Calculated properties

Calculations on substitutional vanadium on the Al site in cubic Al2Pt (space group Fm-3m, no. 225) with optB86b-vdW on r2SCAN geometries (remark: not checked against measurements) yield a heat of solution of vanadium (references: bulk V and bulk Al) of 1.63 eV.
Calculations on one boron atom captured by a single vacancy in cubic W (space group Pm-3n, no. 223) (B–vacancy complex on the most favourable inequivalent W site, 8-fold W coordination, with vacancy formation, solid α-rhombohedral B reference) with RPBE on rescaled r2SCAN geometries (remark: not checked against measurements) yield an energy of solution ΔE_sol (ZPE not included) of 2.29 eV.
With optB86b-vdW on r2SCAN geometries, we obtain for substitutional Pt on the Ni site in cubic NiSi2 (space group Fm-3m, no. 225) (element-rich limits at μi = μi(pure element) or where a vacancy formation energy reaches zero, other compounds neglected) (remark: not checked against measurements) a Pt impurity formation energy in the Ni-rich limit, referenced to bulk Pt of 0.07 eV and a Pt impurity formation energy in the Si-rich limit, referenced to bulk Pt of -0.91 eV.
With RPBE on r2SCAN geometries, we obtain for substitutional Ca in cubic Au (space group Fm-3m, no. 225) (remark: not checked against measurements) a dissolution energy of Ca, referenced to bulk Ca of -1.88 eV.
With r2SCAN+rVV10, we obtain for one Ar atom in Si-rich a-SiN:H with 13 at.% H (Si52N56H16 model) (most stable site in a single supercell, center 2.39 Å from the nearest unperturbed host atom, shortest guest–host distance d(Ar–H) = 2.58 Å) (remark: not checked against measurements; the glass is a bond-switching model) a binding energy of the dissolved species in the host (free gas as zero, negative if bound) of -0.09 eV and a zero-point energy correction to the solution energy of 0.01 eV.
With PBEsol on r2SCAN geometries, we obtain for interstitial Os in hexagonal AlNTi2 (space group P63/mmc, no. 194) (remark: not checked against measurements) a dissolution energy of Os, referenced to bulk Os of 2.13 eV.
Calculations on substitutional Pt on the Nb site in cubic CNb (space group Fm-3m, no. 225) with optB86b-vdW on r2SCAN geometries (remark: not checked against measurements) yield a heat of solution of platinum (references: bulk Pt and bulk Nb) of 5.00 eV.
With PBEsol on r2SCAN geometries, we obtain for Ag on C's site in HfC (space group Fm-3m) (rich limits set by the pure elements or spontaneous vacancies, ignoring other compounds) (remark: not checked against measurements) an Ag impurity formation energy in the Hf-rich limit, referenced to bulk Ag of 3.82 eV and an Ag impurity formation energy in the C-rich limit, referenced to bulk Ag of 5.04 eV.
Calculations on S trapped at a vacancy of Si in TiSi (space group Pnma) (S next to 7 Ti and 2 Si, including the vacancy's formation, S taken from S2 gas, removed Si referred to the pure element) with RPBE on rescaled r2SCAN geometries (remark: not checked against measurements) yield an energy of solution ΔE_sol (ZPE not included) of 0.09 eV and a solution energy with zero-point vibrational energy (ZPVE) evaluated at the r2SCAN level of 0.11 eV.
With r2SCAN+rVV10 on r2SCAN geometries, we obtain for interstitial Ag in organosilicate glass (SiCOH) with a CH3/Si ratio of 2/3 (total charge +2, EF halfway between the band edges, sample mean over cells with the metal at each cell's lowest-energy site) (remark: not checked against measurements; the glass is a bond-switching model) an E_sol (ref. bulk Ag) of 6.00 eV and a dissolution energy with respect to a free Ag atom of 2.83 eV.
With r2SCAN, we obtain for an added Be atom in a-Ta50N32O18 (inserted into the largest voids, then relaxed, average over sites) (remark: not checked against measurements; a learned potential made the glass) an E_sol (ref. bulk Be) of -0.86 eV.
With PBEsol on r2SCAN geometries, we obtain for an added Fe atom in a-Si3N4 (total charge +1, EF halfway between the band edges, sample mean over cells with the metal at each cell's lowest-energy site) (remark: not checked against measurements; a learned potential made the glass; the guest binds to a flaw of the glass in some cells) an E_sol (ref. bulk Fe) of 1.87 eV and a dissolution energy with respect to a free Fe atom of -3.79 eV.
Calculations on substitutional Au on the Si site in hexagonal NbSi2 (space group P6222, no. 180) (element-rich limits at μi = μi(pure element) or where a vacancy formation energy reaches zero, other compounds neglected) with RPBE on r2SCAN geometries (remark: not checked against measurements) yield an Au impurity formation energy in the Nb-rich limit, referenced to bulk Au of 0.84 eV and an Au impurity formation energy in the Si-rich limit, referenced to bulk Au of 1.63 eV.
Calculations on substitutional Cd on the Sc site in cubic AlSc (space group Pm-3m, no. 221) (element-rich limits at μi = μi(pure element) or where a vacancy formation energy reaches zero, other compounds neglected) with r2SCAN (remark: not checked against measurements) yield a Cd impurity formation energy in the Sc-rich limit, referenced to bulk Cd of 1.30 eV and a Cd impurity formation energy in the Al-rich limit, referenced to bulk Cd of 0.31 eV.
With optB86b-vdW on r2SCAN geometries, we obtain for substitutional vanadium on the Al site in trigonal Al3Ni2 (space group P-3m1, no. 164) (lowest-energy inequivalent site) (remark: not checked against measurements) a heat of solution of vanadium (references: bulk V and bulk Al) of 1.69 eV.
Calculations on substitutional Li on the Zr site in hexagonal B2Zr (space group P6/mmm, no. 191) with r2SCAN (remark: not checked against measurements; may not be converged with the cell's size) yield a heat of solution of lithium (references: bulk Li and bulk Zr) of 2.95 eV.